First-principles data

r2SCAN+rVV10 with HSE06 band edges gives a Ru(0001) coating on CeO2(111) an n-type barrier height of 0.81 eV.